DFT results

RbAcSeS (space group R3m, rhombohedral) was studied in r2SCAN+rVV10, where its average volume per atom equals 34.5 A^3/atom.
Within r2SCAN shifted to the HSE06 gap, KGa₃ (space group I4̄m2, tetragonal) is found to have an ordinary refractive index at 589 nm of 4.51 and an index of refraction along c at a wavelength of 589 nm of 6.51.